DFT results

When RuO4 adsorbed on a full inhibitor layer of butylamine (bound by BuNH2 → C4H10N* + ½ H2; 2.5 per nm²), less one molecule per cell, on bare Ru(0001) (1.57 nm² cell, gas at 10 Pa) is calculated with transition-state theory on optB88-vdW//r²SCAN+rVV10 (remark: not checked against measurements; a better pose may have been missed; the adsorbed precursor has a lower state, perhaps behind a barrier; with estimated vibrations), the log10 of the equilibrium site occupancy (fraction of sites) by the intact molecule at 250 °C, neglecting reactions is 0.0. We ran B2GP-PLYP-D3(BJ)//ωB97X-D3(BJ) on the gas-phase dissociative ionization e⁻ + POI2 → PI2⁺ + O + 2 e⁻ (remark: not checked against measurements) and found that its reaction threshold energy from thermochemistry at 0 K is 12.87 eV. We ran ωB97M-V//ωB97X-D3(BJ) on the gas-phase dissociative ionization e⁻ + SiH2Br2 → SiHBr2⁺ + H + 2 e⁻ (remark: not checked against measurements) and found that its reaction threshold energy from thermochemistry at 0 K is 11.37 eV. When the exchange of a solute V atom with a neighboring Rh vacancy in Rh in Fm3̄m, #225 (jump distance 2.69 Å, fractional displacement (0, 0.5, 0.5)) is calculated with r²SCAN + a wind-force scattering model (remark: this method missed its lab check; rough, as its electronic state may switch along the path; not relaxed in its magnetic state; its sign is often wrong in transition metals), the electron-wind parameter K = ρZ_wind for I ∥ jump vector, counted negative when the wind drives the atom along the electron flow is 116 μΩ-cm.